compound  space group  system  functional  remark  bulk modulus [GPa]  measured
RbK5P2  P3m1  -  DFT-r2SCAN  -  16  -
Co4CuPt  P-6  -  DFT-PBEsol  -  231  -
InN4Sc2Y  P2/m  -  DFT-PBEsol  -  190  -
Cu3Ga8Ir  Pm-3m  -  DFT-r2SCAN  -  103  -
CeLi2In  P4/mmm  -  PET-OMat-S (machine-learned potential)  doubtful: it relaxed to a cell whose proportions differ from the given one's by over 8%  24  -
MoSe6TiW  P3m1  -  rVV10  -  47  -
simple cubic barium bismuthate  -  at 2 gigapascals  DFT-PBEsol  -  129  BaBiO3 (C2/m): bulk modulus 157 GPa (high-pressure X-ray diffraction)
Au2Nb2Ta  I4/mmm  using the Nb2VAu2 cell parameters  DFT-PBEsol  -  252  -
AlBaIn2Mn  P4/mmm  -  PET-OMat-S (machine-learned potential)  -  48  -
bridgmanite (MgSiO3)  Pnma  -  DFT-r2SCAN  -  259  bulk modulus 246.4 GPa (bridgmanite, adiabatic)
MnPd3  P6_3/mmc  -  DFT-PBEsol  -  179  -
RuIn3  P42/mnm  -  BEEF-vdW  -  76  -
BaCrSe3  Pm-3m  on the lattice of BaMoSe3  DFT-r2SCAN  -  54  -
La2Mg2OSb2  I4/mmm  -  DFT-HSE06  -  73  -
AlMgTe4Tl  I-4  -  PET-OMAD-S (machine-learned potential)  -  26  -
Ga2Al4As5P  P3m1  -  PET-OMat-S (machine-learned potential)  -  66  -
AuMgZr  P4/nmm  -  DFT-PBEsol  -  75  -
thallium lead iodide (TlPbI3)  Pnma  -  PET-MAD-S 1.6 (machine-learned potential)  -  16  -
ordered HfBr2.5Cl0.5  Amm2  -  rVV10  doubtful: this method may have relaxed the cell to another structure than the given one  19  -
NbCo6Cu5  Cmmm  -  DFT-r2SCAN  doubtful: it relaxed to a cell whose proportions differ from the given one's by over 8%  175  -
Al2CrFe5  I4/mmm  -  DFT-r2SCAN  doubtful: it relaxed to a cell whose proportions differ from the given one's by over 8%  153  -
CsVCl6  F-43m  -  DFT-HSE06  -  5  -
CdCu2Sc3  P4/mmm  -  PET-OMAD-S (machine-learned potential)  -  81  -
BiK2S4Y  P2/m  -  DFT-r2SCAN  -  45  -